{"formula": "bulk diffusion of Pb in fcc Rh", "xc": "DFT (PBEsol)", "remark": "the same calculation in r2SCAN missed its lab check", "energy difference between substitutional Pb and the most stable state of Pb there [eV]": 0.00, "substitutional lead–rhodium vacancy pair energy relative to the most stable lead state there [eV]": 1.50}